Compound	Symmetry	Method	Bandwidth of hyperbolic dispersion [eV]	C* (CIE L*C*h)	L* value	a* (redness/greenness)	b* color value (+ yellow, − blue)	Minimum plasma energy over polarizations [eV]
Sb5Te4	C2/m	r2SCAN	0.55	3	84	-1	-3	1.71